DFT results

| crystal | system | theory | remark | result |
|---|---|---|---|---|
| manganese substituted on an Mo site at the coincidence interface of tetragonal MoSi2(110) with titanium(0001) | 1 solute per 0.71 nm², 4:9 surface unit cell match, twist angle 0.1°, Ti strain 2.8% and 2.5% | RPBE | not checked against measurements; an idealized interface, with no sites tried inside the Ti | segregation energy at the most stable site, relative to a substitutional site in bulk MoSi2 (negative = favorable segregation) -0.81 eV |
| the reaction Sc(Me-amd)3* → Sc(Me-amd)2* + Me-amd* on Al/Sc-terminated Al3Sc(111) precovered with 2.0 Me-amd per nm² | 2.03 nm² cell, Me-amd: N,N'-dimethylacetamidinate | RPBE//rev-vdW-DF2 | the layer rearranges into a higher form than its reference, and a lower one may exist; any barrier to entering the layer is left out | E_a,app (from the gas-phase reactant) 3.64 eV |